* Ba3SrGa [P42/mnm, No. 136]: r²SCAN heat of formation -0.18 eV/atom
* La2YPt [Pnma, No. 62]: r²SCAN heat of formation -0.69 eV/atom
* Y3P [Pnma, No. 62]: r2SCAN+rVV10 heat of formation -0.88 eV/atom
* SrMg [C2/m]: r²SCAN heat of formation -0.02 eV/atom
* BiNpO4(OH)2 [P-1, No. 2]: r²SCAN heat of formation -1.79 eV/atom
* K2TeBr6 [P4/mnc, No. 128]: r2SCAN+rVV10 heat of formation -1.15 eV/atom
* Li3MnPu2Se6 [C2/m, No. 12]: r²SCAN heat of formation -1.51 eV/atom
* C7H9CoNO7 [P-1, No. 2]: r2SCAN+U+rVV10 heat of formation -0.73 eV/atom
* Ag7Au2 [P-31m, No. 162]: r²SCAN heat of formation -0.04 eV/atom
* La2CuZnAs2O2 [P-4m2]: r²SCAN heat of formation -2.00 eV/atom
* IrCu2Zn8 [Immm]: r²SCAN heat of formation -0.14 eV/atom
* Rb2Cd2PuTe4 [C2/m]: r2SCAN+rVV10 heat of formation -1.00 eV/atom
* Ca8RhAg2 [C2/m]: r²SCAN heat of formation -0.18 eV/atom
* YP5O14 [C2/c]: r²SCAN heat of formation -2.54 eV/atom
* TiNi2Ga2 [Pmmn]: r²SCAN heat of formation -0.46 eV/atom
* Cs2Pd2NpSe4 [C2/m]: r2SCAN+rVV10 heat of formation -1.16 eV/atom
* Cs2Sc2USe6 [C2/m, No. 12]: r2SCAN+rVV10 heat of formation -1.80 eV/atom
* HfZrTiNi4As4 [Pm]: r²SCAN heat of formation -0.79 eV/atom
* ScHf3As4 [I4/mmm, No. 139]: r²SCAN heat of formation -1.22 eV/atom
* V2CrGa [P42/mmc, No. 131]: r²SCAN heat of formation -0.17 eV/atom
* Ca2RhSn6 [Amm2, No. 38]: r²SCAN heat of formation -0.42 eV/atom
* Mg3InGa8 [P3m1, No. 156]: r²SCAN heat of formation 0.01 eV/atom
* Mg3IrCu [Cmcm, No. 63]: r²SCAN heat of formation -0.23 eV/atom
* Li2HfZrRh2Ge2 [P-4m2, No. 115]: r²SCAN heat of formation -0.79 eV/atom
* MnCoCuZn [F-43m]: r²SCAN heat of formation -0.08 eV/atom
* Ag2Hg3US6 [C2/m]: r2SCAN+rVV10 heat of formation -0.49 eV/atom
* Rb2U3TcO12 [R-3m, No. 166]: r²SCAN heat of formation -2.84 eV/atom
* Ni3IrB2 [C2/m, No. 12]: r²SCAN heat of formation -0.22 eV/atom
* SrFe4Am3O12 [Pm, No. 6]: r2SCAN+U heat of formation -2.50 eV/atom
* LiBa2Cu3Sb4 [P-4m2, No. 115]: r²SCAN heat of formation -0.65 eV/atom
* LiAgZrSe3 [P21/m, No. 11]: r²SCAN heat of formation -1.15 eV/atom
* Zr5CBi3 [P63/mcm, No. 193]: r²SCAN heat of formation -0.58 eV/atom